bare W(110), surface W atom (bonded to H and 10 W; level with the adsorbate-free surface's top heavy atom; one of 2 alike) beside intact adsorbed HfCp(NMe2)3, coverage 0.88 per nm²
functional: r2SCAN ΔSCF on r2SCAN+rVV10 geometries
remark: its lab check passed, but had no case like this
Fermi-referenced W 4f7/2 XPS binding energy calibrated to a single measured peak: 31.09 eV
W 4f7/2 binding energy shift relative to the substrate peak: -0.30 eV
initial-state component of the W 4f7/2 binding energy shift with respect to the substrate line: -0.12 eV
W 4f7/2 XPS shift due to final-state effects, measured from the substrate's own peak: -0.18 eV